Computed values

Calculations on β-Mo$_2$N (001) on orthorhombic PbZrO$_3$ (001) with r2SCAN+rVV10 yield a closest atomic contact across the interface of 2.09 Å and an interface dipole Δ of 1.02 eV.